{"formula": "Zr₄Ni₇Ge₆", "sg": "No. 229", "xc": "r2SCAN meta-GGA", "interband ε2 (0.5 eV)": 31, "interband ε2 (0.75 eV)": 21, "interband ε2 (1 eV)": 22, "interband ε2 (1.25 eV)": 29, "interband ε2 (1.5 eV)": 30, "interband ε2 (2 eV)": 21}
{"formula": "ScMgPd₂Al₄", "sg": "No. 38", "xc": "r2SCAN meta-GGA", "nearest neighbours (Pd–Al) [Å]": 2.52, "nearest neighbours (Mg–Pd) [Å]": 2.68, "nearest neighbours (Sc–Pd) [Å]": 2.69}
{"formula": "Li₃PmBi₂", "sg": "No. 164", "xc": "r2SCAN meta-GGA", "interband ε2 (3 eV)": 14, "interband ε2 (5 eV)": 9.9}
{"formula": "Ca₃GaAlGe₂", "sg": "No. 44", "xc": "r2SCAN meta-GGA", "electrons per atom (filled shells, Ge 4s)": 1.5, "band centre from the Fermi level (filled shells, Ge 4s) [eV]": -8.56, "electrons per atom (filled shells, Ge 4p)": 3.7, "band centre from the Fermi level (filled shells, Ge 4p) [eV]": -2.29}
{"formula": "double perovskite Cs₂NaScCl₆", "xc": "r2SCAN+rVV10", "mean Bader charge (Cs) [e]": 0.88, "mean Bader charge (Na) [e]": 0.88, "mean Bader charge (Sc) [e]": 2.02, "mean Bader charge (Cl) [e]": -0.78}
{"formula": "LaMgRu", "sg": "Cmce", "xc": "r2SCAN meta-GGA", "absorption of a small sphere in water (400 to 700 nm) [μm²/μm³]": 14, "absorption of a small sphere in water (700 to 1350 nm) [μm²/μm³]": 5.9}
{"formula": "PI₃", "sg": "No. 162", "xc": "r2SCAN+rVV10", "electron mass (in the ab plane) [m_e]": 0.75, "electron mass (along c) [m_e]": 1.1}
{"formula": "MgCo₄Al₈", "sg": "No. 139", "xc": "r2SCAN meta-GGA", "interband ε2 (3 eV)": 16, "interband ε2 (5 eV)": 12}
{"formula": "La3Sb2Se", "sg": "Fddd", "xc": "r2SCAN+rVV10", "resistivity times mean free path along worst axis [×10⁻¹⁶ Ω m²]": 36.1}
{"formula": "Th₃NpN₆", "sg": "No. 148", "xc": "HSE06 hybrid DFT", "calculated least direct gap [eV]": 2.69}
{"formula": "YScSb2", "sg": "Pmmn", "xc": "r2SCAN+rVV10", "reflectance (450 nm) [%]": 41, "reflectance (550 nm) [%]": 41, "reflectance (633 nm) [%]": 43, "reflectance (650 nm) [%]": 43}
{"formula": "CuCrTiS₄", "sg": "No. 8", "xc": "HSE06 hybrid DFT", "calculated least direct gap [eV]": 0.60}
{"formula": "BaAg2AlS4", "sg": "I222", "xc": "r2SCAN meta-GGA", "bulk modulus [GPa]": 53}
{"formula": "NaCd₂GaF₈", "sg": "No. 65", "xc": "r2SCAN meta-GGA", "volume [Å³ per atom]": 13.8}
{"formula": "Sc₅Co₄Ag", "sg": "No. 123", "xc": "r2SCAN meta-GGA", "volume [Å³ per atom]": 16.4}
{"formula": "Nb2BeGe", "sg": "P21/m", "xc": "r2SCAN meta-GGA", "interband ε2 (3 eV)": 15, "interband ε2 (5 eV)": 8.9}